{"formula": "ordered La4SbSe0.5S2.5", "sg": "Fmmm", "xc": "PET-MAD-S 1.6 (machine-learned potential)", "G_Hill [GPa]": 35.70, "Hill-averaged Young's modulus [GPa]": 90.95, "highest Γ-point phonon frequency of the simulation cell [cm⁻¹]": 254.3, "La4SbSe3–La4SbS3 mixing energy (Pmmm endmembers as reference) [meV per atom]": 11.38, "VRH Poisson's ratio": 0.274, "longitudinal wave velocity of the polycrystalline aggregate [km/s]": 4.415}